{"compound": "monoclinic Ga₂Nd₂SrO₇(111̄) slab", "space_group": "P2₁/c", "method": "DFT (r2SCAN)", "E_surf [J/m^2]": 0.98}
{"compound": "WAlSi", "space_group": "Fdd2", "system": "(111) surface", "method": "DFT (r2SCAN)", "E_surf [J/m^2]": 2.26}